Q: What does r²SCAN on HSE06 geometries give for Mg on Hf's site next to Ti on Hf's site in HfZrO4 [Pc] (polar orthorhombic phase, Hf and Zr in alternate (001) planes, charge -1, spin 1/2, about C1 symmetry, nucleus: Zr with 7 O at 2.03 to 2.29 Å, 2.29 Å from the atom with the most spin) (remark: this charge is never the stable one; the isotropic part lacks core polarization; in a test radical the isotropic part was over 25% off the all-electron value)?
A: The axial ⁹¹Zr hyperfine coupling b (A∥ = a + 2b) is -0.20 MHz.

Q: What does r²SCAN on HSE06 geometries give for Cl on O's site next to interstitial H in monoclinic ZrO2 [P21/c] (charge -1, spin 1/2, on the O site with 3 Zr at a mean 2.09 Å, about C1 symmetry, nucleus: Zr with 6 O at 2.12 to 2.30 Å and 1 Cl at 2.47 Å, with the most spin) (remark: hardly checked against measurements for such a metal; the orbital term is left out, and may be large; the isotropic part lacks core polarization; in a test radical the isotropic part was over 25% off the all-electron value)?
A: The axial ⁹¹Zr hyperfine coupling b (A∥ = a + 2b) is 8.93 MHz.